Within MACE-MPA-0 (machine-learned potential), ordered WSe0.5Te1.5 (space group P-3m1) (remark: doubtful: it includes the strain energy of another functional's geometry) is found to have an energy relative to the P3m1 order with 7% unlike pairs of -0.179 meV/atom.